First-principles data

| Formula | Space group | Case | Theory | Remark | Result |
|---|---|---|---|---|---|
| monoclinic UFeGe | - | - | r²SCAN | - | shear modulus 59 GPa; Young's modulus 147 GPa |
| rhombohedral Cd4ZnSe5 | R3m | - | Boltzmann equation in r2SCAN+rVV10 | - | share of the lattice thermal conductivity that is tunnelling between modes at 300 K by the Boltzmann equation in r2SCAN 3.00 %; ratio of the best direction's lattice thermal conductivity to the worst's at 300 K by the Boltzmann equation in r2SCAN 1.11; lattice thermal conductivity in its worst direction at 300 K by the Boltzmann equation in r2SCAN 3.70 W/(m K); mean width of the phonons, as a share of their frequency, at 300 K by the Boltzmann equation in r2SCAN 2.30 %; mean lattice thermal conductivity in r2SCAN with dispersion forces at 300 K 4 W/(m K) |
| orthorhombic TlCuHfS3 | Cmcm | (010) surface plane | r²SCAN | - | surface energy 0.2 J/m² |
| monoclinic HfTeO5 | C2/c | - | AMSET (on r2SCAN's bands) | - | mobility of electrons in the photodiode 50.9 cm²/(V s); mobility of holes in the photodiode 8.1 cm²/(V s) |
| orthorhombic Tb3AlS6 | Cmc21 | (110) surface plane | r2SCAN+rVV10 | 4f levels left out | ionization energy 5.2 eV |
| tetragonal Zn2GeTe4 | I-42m | - | TASK | - | calculated excess of the least direct gap over the band gap in TASK 0.50 eV |
| monoclinic BaMn2O4 | P21/m | - | Boltzmann equation in the hybrid HSE06 | - | share of the lattice thermal conductivity that is tunnelling between modes at 300 K by the Boltzmann equation in HSE06 8.84 %; mean width of the phonons, as a share of their frequency, at 300 K by the Boltzmann equation in HSE06 3.19 % |
| trigonal Ti2SnO6 | P-31m | gap: HSE06, wavelength: 589, thickness: 500 | r2SCAN with independent particles and HSE06's gap, at 589 nm | - | refractive index at 589 nm, if that lies below the direct gap 2.35; birefringence at 589 nm, if that lies below the direct gap 0.158 |
| monoclinic CuSbS3 | P21/c | - | r2SCAN+rVV10 | - | shear modulus 12 GPa; Young's modulus 32 GPa |
| BaZnBe2O4 | P-62c | - | HSE06 | - | calculated least direct gap 4.38 eV |
| monoclinic Ca2Y2Al4O11 | Cm | - | r²SCAN | - | bulk modulus 168 GPa |
| tetragonal W3B2 | P4/mbm | - | the bands' velocities (r2SCAN, with PBEsol's spin-orbit correction) | - | plasma energy in r2SCAN 5.67 eV |
| LiInGe2O6 pyroxene | - | - | r2SCAN+rVV10 | - | magnetic moment 0.0 μB per atom |
| orthorhombic BaAg2SnSe4 | Ama2 | - | r²SCAN | - | bulk modulus 36 GPa |
| hexagonal Sr3Co(CN)3 | P63/m | - | perturbation theory (r2SCAN) | - | electronic permittivity, as AMSET was given it 5.5 |
| alpha-aluminium arsenate | - | temperature: 300 | HSE06 | - | lattice thermal conductivity along c at 300 K by the Boltzmann equation in HSE06 5.76 W/(m K) |
| tetragonal Th4Ge3S | I4/mmm | - | r²SCAN | - | ratio of the second-greatest to the greatest of the three principal plasma energies 1; share of sunlight that a flat surface absorbs 56 %; transmittance of daylight through a film 10 nm thick 35 %; plasmonic quality −ε1/ε2 at 633 nm 0.00; reflectance at 633 nm 42 %; contrast of the reflectance between polarisations at 633 nm 3 points |
| tetragonal CaMg30FeO32 | P4/mmm | - | r2SCAN+U | - | shear modulus 128 GPa; Young's modulus 305 GPa |
| thortveitite-type cadmium diarsenate | - | - | HSE06 | - | electronic permittivity 3.20; lowest optical vibration at Γ 16 cm⁻¹; highest vibration at Γ, with the longitudinal shift 1020 cm⁻¹ |
| cubic Co7Ir | Fm-3m | - | r²SCAN | - | volume 12 Å³ per atom |
| tetragonal BaPtGaSn2 | I4mm | - | r2SCAN, from the optical spectrum | - | plasma energy of the free electrons 3.88 eV |
| rhombohedral Bi2InTe4 | R-3m | - | optB86b-vdW | - | formation energy -0.2 eV per atom |
| tetragonal Y4P3Se | I4/mmm | - | r²SCAN | - | shear modulus 64 GPa; Young's modulus 155 GPa |
| orthorhombic Mg3ZnS4 | Pmn21 | temperature: 300 | r2SCAN+rVV10 | - | lattice thermal conductivity along c at 300 K by the Boltzmann equation in r2SCAN 14.44 W/(m K) |